Simulation summary

When Ca3GeSe4 in P4/mmm is calculated with r2SCAN, the mean electron effective mass is 0.17 m_e.